gaseous Y(OMe)2, name: dimethoxoyttrium | ωB97M-V//ωB97X-D3(BJ) | proportion of Y 5s character in the extra electron's orbital in the optimised anion structure: 70 % | proportion of Y 4d character in the extra electron's orbital in the optimised anion structure: 11 % | residual weight of the relaxed anion's extra-electron orbital after projecting out the occupied free-atom shells: 16 % | rms radius of the anion orbital holding the extra electron after geometry relaxation: 2.8 angstrom
gaseous YMe2(OH), name: hydroxodimethylyttrium | ωB97M-V//ωB97X-D3(BJ) | proportion of Y 5s character in the extra electron's orbital in the optimised anion structure: 39 % | proportion of Y 4d character in the extra electron's orbital in the optimised anion structure: 18 % | residual weight of the relaxed anion's extra-electron orbital after projecting out the occupied free-atom shells: 36 % | rms radius of the anion orbital holding the extra electron after geometry relaxation: 2.9 angstrom
gaseous YCl2Br, name: bromodichloroyttrium | ωB97M-V//ωB97X-D3(BJ) | proportion of Y 5s character in the extra electron's orbital in the optimised anion structure: 42 % | proportion of Y 4d character in the extra electron's orbital in the optimised anion structure: 39 % | residual weight of the relaxed anion's extra-electron orbital after projecting out the occupied free-atom shells: 18 % | rms radius of the anion orbital holding the extra electron after geometry relaxation: 2.1 angstrom
gaseous YCl2(NEtMe), name: dichloro(ethylmethylamido)yttrium | ωB97M-V//ωB97X-D3(BJ) | proportion of Y 5s character in the extra electron's orbital in the optimised anion structure: 43 % | proportion of Y 4d character in the extra electron's orbital in the optimised anion structure: 31 % | residual weight of the relaxed anion's extra-electron orbital after projecting out the occupied free-atom shells: 23 % | rms radius of the anion orbital holding the extra electron after geometry relaxation: 2.3 angstrom
gaseous YO(OH), name: hydroxooxoyttrium | ωB97M-V//ωB97X-D3(BJ) | proportion of Y 5s character in the extra electron's orbital in the optimised anion structure: 60 % | proportion of Y 4d character in the extra electron's orbital in the optimised anion structure: 6 % | residual weight of the relaxed anion's extra-electron orbital after projecting out the occupied free-atom shells: 31 % | rms radius of the anion orbital holding the extra electron after geometry relaxation: 2.8 angstrom
gaseous YCl2(SMe), name: dichloro(methanethiolato)yttrium | ωB97M-V//ωB97X-D3(BJ) | proportion of Y 5s character in the extra electron's orbital in the optimised anion structure: 40 % | proportion of Y 4d character in the extra electron's orbital in the optimised anion structure: 35 % | residual weight of the relaxed anion's extra-electron orbital after projecting out the occupied free-atom shells: 22 % | rms radius of the anion orbital holding the extra electron after geometry relaxation: 2.2 angstrom
gaseous Y(iPr-fmd)2, name: bis(N,N'-diisopropylformamidinato)yttrium | ωB97M-V//ωB97X-D3(BJ) (remark: a ground state's spin is unsure; more diffuse functions might bind the anion more; the ion is at best metastable) | proportion of Y 5s character in the extra electron's orbital in the optimised anion structure: 51 % | proportion of Y 4d character in the extra electron's orbital in the optimised anion structure: 12 % | residual weight of the relaxed anion's extra-electron orbital after projecting out the occupied free-atom shells: 27 % | rms radius of the anion orbital holding the extra electron after geometry relaxation: 3.1 angstrom
gaseous YF2, name: yttrium difluoride | ωB97M-V//ωB97X-D3(BJ) | proportion of Y 5s character in the extra electron's orbital in the optimised anion structure: 74 % | proportion of Y 4d character in the extra electron's orbital in the optimised anion structure: 9 % | residual weight of the relaxed anion's extra-electron orbital after projecting out the occupied free-atom shells: 16 % | rms radius of the anion orbital holding the extra electron after geometry relaxation: 2.6 angstrom